- beta-Si3N4 (P63/m), Mn on Si's site, charge 0, spin 3/2, about Cs symmetry, nucleus: Si with 4 N at 1.73 to 1.75 Å, 3.1 Å from the atom with the most spin, mean of 2 alike: PBEsol on HSE06 geometries (remark: the isotropic part lacks core polarization) isotropic ²⁹Si hyperfine coupling a -9.96 MHz, axial ²⁹Si hyperfine coupling b (A∥ = a + 2b) -0.96 MHz
- alpha-quartz SiO2, carbon dopant on a silicon site, charge -1, spin 1/2, about C1 symmetry, nucleus: Si with 4 O at 1.60 to 1.63 Å, 2.9 Å from the atom with the most spin: DD-PBE0 on HSE06 geometries (remark: this charge is never the stable one; the isotropic part lacks core polarization) isotropic ²⁹Si hyperfine coupling a -54.0 MHz, axial ²⁹Si hyperfine coupling b (A∥ = a + 2b) -3.83 MHz
- diamond cubic Si, manganese at a substitutional site, charge +1, spin 1, about Td symmetry, nucleus: Si with 4 Si at 2.35 to 2.36 Å, 3.88 Å from the atom with the most spin, mean of 12 alike: DD-PBE0 on HSE06 geometries (remark: may be spin-contaminated; the isotropic part lacks core polarization) isotropic ²⁹Si hyperfine coupling a -6.07 MHz, axial ²⁹Si hyperfine coupling b (A∥ = a + 2b) 0.46 MHz
- zinc-blende SiGe, missing silicon atom, an ordered alloy, charge +1, spin 1/2, about C3v symmetry, nucleus: Si with 4 Ge at 2.40 Å, 4.68 Å from the atom with the most spin, mean of 3 alike: hybrid DFT (HSE06) (remark: sensitive to the k-mesh; the isotropic part lacks core polarization) isotropic ²⁹Si hyperfine coupling a 2.95 MHz, axial ²⁹Si hyperfine coupling b (A∥ = a + 2b) -0.30 MHz
- 4H-SiC (P63mc, hexagonal), chromium dopant on a silicon site, 4H polytype, charge -1, spin 3/2, on the quasi-cubic site of Si, about Cs symmetry, nucleus: Si with 4 C at 1.86 to 1.91 Å, 3.13 Å from the atom with the most spin: r2SCAN on HSE06 geometries (remark: the isotropic part lacks core polarization) isotropic ²⁹Si hyperfine coupling a -14.5 MHz, axial ²⁹Si hyperfine coupling b (A∥ = a + 2b) -0.77 MHz
- sinoite (Si2N2O), missing oxygen atom, charge -1, spin 1/2, about C1 symmetry, nucleus: Si with 3 N at 1.79 to 1.83 Å and 1 Si at 2.38 Å, 2.38 Å from the atom with the most spin: PBEsol on HSE06 geometries (remark: the isotropic part lacks core polarization) isotropic ²⁹Si hyperfine coupling a -11.7 MHz, axial ²⁹Si hyperfine coupling b (A∥ = a + 2b) -17.5 MHz